Crystal; Symmetry; Case; Functional; Remark; Result
W₂GaC; R3m; +1.2% biaxial strain in the (0001) plane; optB86b-vdW; -; "mean density of states in a window of roughly ±0.2 eV centred on EF 0.616 states/eV per atom; ⟨vF⟩ 4.749 10⁵ m/s"
InAl₃P₃As; Pmm2; at 1.5 GPa; DFT (PBEsol); -; "wavenumber of the lowest-lying optical phonon at the Brillouin zone centre (negative if imaginary) 68.73 cm-1; orientationally averaged electronic relative permittivity εr,∞ 9.126; direction-averaged n(0) 3.021"
Ba2CoAuN; P4/mmm; -; DFT (PBEsol); -; "mean density of states in a window of roughly ±0.2 eV centred on EF 0.455 states/eV per atom; Voigt–Reuss–Hill shear modulus 31.88 GPa; Hill-averaged Young's modulus 82.92 GPa; elastic stiffness constant C11 115.5 GPa; elastic stiffness constant C12 32.10 GPa; elastic stiffness constant C13 27.17 GPa"
Pd3PtAl8; Pm-3m; -; DFT (PBEsol); doubtful; mean density of states in a window of roughly ±0.4 eV centred on EF 0.339 states/eV per atom
Mo2CoP; Amm2; -; DFT (PBEsol); -; ΔEf -0.4 eV/atom
YWN3; Pm; +2.4% biaxial strain in the (001) plane; B1WC; -; calculated band gap Eg 2.1 eV
Bi2OS2; Ibam; +1.5% shear strain between [100] and [001]; DFT-LDA; -; "energy difference ΔE with respect to the unstrained lattice 0.256 meV/atom; shearing stress (τ) 0.255 GPa"
KCd₂GaSe₄; I4̄; -; HLE17; -; electron band mass 0.21 m0